{"formula": "Si dangling bond (backed by two Si and one O) with B in place of the Si near the interface of SiO2 on Si0.75Ge0.25(001) strained to Si", "case": "Si0.75Ge0.25 side of interface 2, d = 0.8 Å", "xc": "hybrid DFT (HSE06)", "remark": "one site in one model; not checked against measurements", "passivation reaction energy (negative if exothermic) exchanging atoms with α-rhombohedral B and Si (Fermi level at mid-gap of Si0.75Ge0.25) [eV]": -0.49}